[r2SCAN] Eu2In(101) slab (space group Pnma, orthorhombic), terminated by Eu over In and 2 Eu: surface energy = 0.67 J/m²
[r2SCAN] K2LiAlP2(011) slab (space group Ibam, orthorhombic), terminated by P over K: surface energy = 0.60 J/m²
[r2SCAN] Ni3Si(111) slab (space group Pm-3m, cubic), terminated by Ni3Si over Ni3Si: surface energy = 2.17 J/m²
[r²SCAN+U] rutile MnF2(110) slab (space group P4_2/mnm, tetragonal), terminated by F over Mn2F2: surface energy = 0.57 J/m²
[r2SCAN] ZrNiSi(101) slab (space group Pnma, orthorhombic), terminated by ZrSi over Zr: surface energy = 2.08 J/m²
[r2SCAN] YRh3B2(11-21) slab (space group P6/mmm, hexagonal), terminated by half a plane of Rh over YRh2B2: surface energy = 1.91 J/m²
[r²SCAN+U] BaNiF6 (space group R-3m), (11-20) surface, ending in 2 F over BaNiF2: surface energy = 0.30 J/m²
[r²SCAN+U+rVV10] Fe(BF4)2(100) slab (space group C2/m, monoclinic), terminated by half a plane of F over B, half a plane of F and 2 F: surface energy = 0.20 J/m²
[r2SCAN] BiInO2 (space group P63/mmc), (0001) surface, ending in half a plane of Bi over O: surface energy = 1.08 J/m²
[r²SCAN+rVV10] C28H26Mn2N4O10 (space group P-1), (110) surface, ending in H over MnCH: surface energy = 0.31 J/m²
[r2SCAN] ZrPd2Pt5 (space group I4/mmm), (114) surface, ending in ZrPd2Pt5 over ZrPd2Pt5: surface energy = 1.73 J/m²
[r2SCAN] PtSnS(120) slab (space group Pca2_1, orthorhombic), terminated by Pt over Sn2S2: surface energy = 1.34 J/m²
[r²SCAN+rVV10] TiS3 (space group P21/m), (100) surface, ending in S over S and Ti: surface energy = 0.35 J/m²
[r2SCAN] Ca3SiO(100) slab (space group Pm-3m, cubic), terminated by half a plane of Ca2O over CaSi (remark: The ionisation energy lies outside the usual range, so it may be wrong): surface energy = 1.03 J/m²
[r2SCAN] ScRh2Si2(101) slab (space group I4/mmm, tetragonal), terminated by half a plane of Sc over Rh: surface energy = 2.14 J/m²
[r2SCAN] YAgSe2(011) slab (space group P2_12_12_1, orthorhombic), terminated by Ag over Se: surface energy = 0.51 J/m²
[r2SCAN] BaCu2Ga(10-11) slab (space group R-3m, rhombohedral), terminated by half a plane of Ga over Cu: surface energy = 0.92 J/m²
[r2SCAN] Hf(SeO3)2(001) slab (space group P2_1/c, monoclinic), terminated by Se (out of SeO) over O, O (out of SeO) and O: surface energy = 0.31 J/m²
[r²SCAN+rVV10] chalcopyrite ZnSiSb2(001) slab, terminated by half a plane of Sb over ZnSi: surface energy = 0.89 J/m²
[r²SCAN+rVV10] La4Bi2S9 (space group Pnma), (201) surface, ending in LaS over S and La: surface energy = 0.83 J/m²
[r2SCAN] MoPt2 (space group Immm), (001) surface, ending in Pt over Mo: surface energy = 2.50 J/m²
[r2SCAN] YTiSi(001) slab (space group P4/nmm, tetragonal), terminated by Y over Si: surface energy = 0.83 J/m²
[r2SCAN] CuTaO3(11-1) slab (space group C2/m, monoclinic), terminated by Cu over O: surface energy = 0.81 J/m²
[r²SCAN+rVV10] Pd2Se3(010) slab (space group Cmcm, orthorhombic), terminated by 2 Se over Se: surface energy = 0.17 J/m²
[r2SCAN] Ba3(CO3)Cl4(011) slab (space group Pnma, orthorhombic), terminated by 2 Cl over Ba: surface energy = 0.28 J/m²
[r2SCAN] BaVN2(021) slab (space group Cmce, orthorhombic), terminated by VN2 over BaV: surface energy = 1.09 J/m²
[r2SCAN] Sc2MgGa2(201) slab (space group P4/mbm, tetragonal), terminated by Ga over Sc: surface energy = 1.24 J/m²
[r2SCAN] Y2SiO4(CO3) (space group P-1), (100) surface, ending in O over 2 O: surface energy = 0.94 J/m²
[r2SCAN] Pd4Se(100) slab (space group P-42_1c, tetragonal), terminated by half a plane of Se over Pd: surface energy = 1.20 J/m²
[r2SCAN] MgP2O6 (space group C2/c), (010) surface, ending in 2 O over Mg: surface energy = 1.05 J/m²
[r2SCAN] Rb2Mo3O9(SeO3) (space group P63), (10-10) surface, ending in O (out of MoO4) over half a plane of Se, O, MoO3 (out of MoO4) and MoO2: surface energy = 0.31 J/m²
[r2SCAN] YNb3S6 (space group P63/mcm), (0001) surface, ending in half a plane of Y over 3 S: surface energy = 1.09 J/m²